Simulation summary

Cu2HgSiSe2S2 (space group Fmm2, #42)
functional: r2SCAN
single-axis rms displacement u_rms (Cu, 0 K): 0.055 angstrom
single-axis rms displacement u_rms (Hg, 0 K): 0.045 angstrom
single-axis rms displacement u_rms (Si, 0 K): 0.048 angstrom
single-axis rms displacement u_rms (Se, 0 K): 0.042 angstrom
single-axis rms displacement u_rms (S, 0 K): 0.051 angstrom